Computed values

rev-vdW-DF2 gives the band of the Si-H stretch of SiH bonded to three Si (2 modes per cell) at the reacting site before the step SiH3Cl(g) → SiH3* + Cl* (at two bonded surface atoms (bare Si and bare Si)) on otherwise H-terminated Si(110) (simulation cell of 1.3 nm²) an average length of the stretching bonds of 1.507 angstrom.
PBEsol gives the band of the Si-O stretch of OH bonded to Si (mixed with the motion of the slab's own bonds; one mode per cell) at the reacting site after the step O-H* + RuCp2 → O-Ru(C5H5)* + CpH on SiO2(101) (α-cristobalite, 4.9 single silanols/nm²) (simulation cell of 1.6 nm²) (remark: the product may have lower forms) an average length of the stretching bonds of 1.638 angstrom.